DFT results

DFT (r2SCAN) run on orthorhombic Y₄GeS₃ in Cmmm finished: net magnetic moment = 0.0 μB/atom